Formula  System  Method  Remark  Solute-induced increase in specific grain boundary resistance [fΩ m²]  AR [fΩ m²]  1 − T̄ (T̄ = mean electron transmission probability) [%]  Area-normalized Landauer conductance [×10¹⁵ S/m²]
C at the Σ9 (114)[1-10] symmetric tilt boundary in face-centred cubic Rh  interstitial, 3.26 solute atoms/nm²  r2SCAN + Landauer transport  this method missed its lab check on pure metals' clean boundaries; may not be converged  0.129  0.538  56.0  1.041
Ni impurity in the coherent twin boundary (Σ3 [1-10](111) symmetric tilt) of FCC Cu  taking the place of copper atoms, 6.02 solute atoms per square nanometre  r2SCAN + Landauer transport  this method missed its lab check on pure metals' clean boundaries; the solute hardly binds there; the solute's site lies off the boundary plane; may not be converged  0.139  0.164  15.5  0.9429
Ag solute at the Σ5(001) twist GB in bcc Mo  taking the place of molybdenum atoms, 1.01 solute atoms per square nanometre  PBEsol + Landauer transport  the same calculation in r2SCAN missed its lab check on pure metals' clean boundaries; may not be converged  0.010  1.08  57.8  0.5371
Cl at the Σ3 (112)[1-10] symmetric tilt grain boundary (coherent twin) in bcc W  substituting for W, 2.71 solute atoms per nm²  r2SCAN + Landauer transport  this method missed its lab check on pure metals' clean boundaries; may not be converged  0.494  1.49  55.5  0.3727
W-for-Al substitution at the (211) twin boundary in θ-CuAl2  areal solute density 2.71 atoms/nm²  LAK + Landauer transport  the same calculation in r2SCAN missed its lab check on pure metals' clean boundaries; may include another fault beside the boundary; may not be converged  0.334  1.28  54.5  0.4248
Cu at the Σ7 (321)[-111] symmetric tilt grain boundary in fcc Ir  substituting for Ir, 3.62 solute atoms per nm²  PBEsol with spin–orbit coupling + Landauer transport  the same calculation in r2SCAN missed its lab check on pure metals' clean boundaries; may not be converged  0.17  0.913  63.6  0.6963
Mg substituting for Al at the Σ11 (113)[1-10] symmetric tilt grain boundary in L12 Al3Sc  1.81 solute atoms per nm²  r2SCAN + Landauer transport  this method missed its lab check on pure metals' clean boundaries; may not be converged  -0.080  1.65  48.6  0.2940
Si impurity in the coherent twin boundary (Σ3 [1-10](111) symmetric tilt) of FCC Al  taking the place of aluminum atoms, 1.21 solute atoms per square nanometre  r2SCAN + Landauer transport  this method missed its lab check on pure metals' clean boundaries; the solute hardly binds there; the solute's site lies off the boundary plane; may not be converged  0.035  0.171  19.3  1.129